tetragonal CsF2K (P4/mmm)
functional: rSCAN
remark: doubtful: it includes the strain energy of another functional's geometry
energy of mixing from CsF and KF in the Fm-3m structure: 66.58 meV/atom

cubic Cs7F8K (Fm-3m)
functional: r2SCAN
energy of mixing from CsF and KF in the Fm-3m structure: 15.57 meV/atom